First-principles data

r2SCAN+rVV10 predicts that the etch step (*NH)2(*O)SiF + HF(g) + NH3(g) → (*NH)2SiF2 + *OH + NH3(g) (HF breaking the Si-O back bond, with NH3 as the proton's relay; NH in place of two of the site's O neighbours) on α-cristobalite SiO2(101) slab terminated by 4.9 single Si–OH groups per nm² of surface (lateral cell size: 1.63 nm²) (remark: not checked against measurements) has a ΣE(isolated products) − ΣE(isolated reactants) of -0.01 eV and a reaction energy ΔE at the most favourable site found (isolated reactants to isolated products) of -0.24 eV. optB88-vdW//rev-vdW-DF2 predicts that Ni(CH3)Cl* → NiCl* + CH3* on Al-terminated Ni2Al3(10-11) (remark: this method puts whole depositions too far uphill) has a reaction energy E_rxn, non-interacting separate adsorbates of -0.39 eV. RPBE//rev-vdW-DF2 predicts that the reaction Si(CH3)2(OCH(CH2N(CH3)2)(CH3))* → dmap* + Si(CH3)2* on Ni(111) (dmap: 1-dimethylamino-2-propoxide) (remark: not checked against measurements) has a reaction energy E_rxn, non-interacting separate adsorbates of 0.05 eV. rev-vdW-DF2 predicts that adsorbed CH3CCHC(CH3)O → adsorbed CH3C(O)CHCCH2 + adsorbed H on η2-CuAl(001) with Al/Cu termination, lattice axes labelled so that b < c < a (remark: not checked against measurements) has a reaction energy E_rxn, non-interacting separate adsorbates of 0.12 eV.